Simulation summary

Q: What does HSE06 + spin-orbit coupling give for the ZnSe₀.₅Te₀.₅/MgSe heterojunction on InP(001)?
A: The conduction band offset ΔE_c (positive if lower in ZnSe₀.₅Te₀.₅) is 0.138 eV, the valence band offset ΔE_v (positive if lower in MgSe) is 1.447 eV, the calculated energy gap of ZnSe₀.₅Te₀.₅ is 1.938 eV and the calculated energy gap of MgSe is 3.524 eV.